transition-state theory on HSE06-D3(BJ)//r²SCAN+rVV10 predicts that the reaction O-H* + MoCl5 → O-MoCl4* + HCl at a full inhibitor layer of (dimethylamino)trimethylsilane (bound by SiMe3(NMe2) + H* → SiC3H9* + C2H7N; 3.0 per nm²) on hydroxylated ZrO2(-111) in the monoclinic phase, with 4.5 bridging OH/nm² (1.33 nm² surface unit cell, gas-phase pressure of 10 Pa) (remark: not checked against measurements; from a constrained structure, not a true saddle; with estimated vibrations) has a log10 of the rate constant of the reaction from the adsorbed state in s⁻¹ (400 °C) of -3.9.

transition-state theory on rev-vdW-DF2//r²SCAN+rVV10 gives the reaction [C2H3O2]* + Ru(EtCp)(NC4H4) → EtCp* + [C2H3O2]Ru(NC4H4) (Ru(EtCp)(NC4H4) = (ethylcyclopentadienyl)(pyrrolyl)ruthenium) at a full inhibitor layer of acetic acid (bound by AcOH + OH* → C2H3O2* + H2O; 3.4 per nm²), less one molecule per cell, on amorphous SiO2 with 4.1×10¹⁴ OH/cm² (1.45 nm² surface unit cell, gas-phase pressure of 10 Pa) (remark: not checked against measurements; from a constrained structure, not a true saddle; one patch of a glass that a learned potential made; the slab has a lower form; with estimated vibrations) a log10 of the rate constant of the reaction from the adsorbed state in s⁻¹ (250 °C) of -21.3.

transition-state theory on rev-vdW-DF2//r²SCAN+rVV10 predicts that the reaction O-H* + HfCp2Me2 → O-Hf(C5H5)Me2* + CpH (HfCp2Me2 = bis(cyclopentadienyl)dimethylhafnium) at a full inhibitor layer of (dimethylamino)trimethylsilane (bound by SiMe3(NMe2) + H* → SiC3H9* + C2H7N; 2.5 per nm²), less one molecule per cell, on amorphous HfO2 with 6.7×10¹⁴ OH/cm² (1.19 nm² surface unit cell, gas-phase pressure of 10 Pa) (remark: not checked against measurements; from a constrained structure, not a true saddle; one patch of a glass that a learned potential made; with estimated vibrations) has a log10 of the rate constant of the reaction from the adsorbed state in s⁻¹ (250 °C) of -11.1.

transition-state theory on optB88-vdW//r²SCAN+rVV10 gives the reaction O-[C3H9Si]* + Ru(EtCp)2 → O-Ru(EtCp)* + [C3H9Si]EtCp (Ru(EtCp)2 = bis(ethylcyclopentadienyl)ruthenium) at a full inhibitor layer of (dimethylamino)trimethylsilane (bound by SiMe3(NMe2) + H* → SiC3H9* + C2H7N; 3.4 per nm²), less one molecule per cell, on OH/H-terminated Si(100)-(2×1) (one of each per dimer, all OH on the same side of the dimer row) (1.18 nm² surface unit cell, gas-phase pressure of 10 Pa) (remark: not checked against measurements; from a constrained structure, not a true saddle; with estimated vibrations) a log10 of the rate constant of the reaction from the adsorbed state in s⁻¹ (250 °C) of -36.5.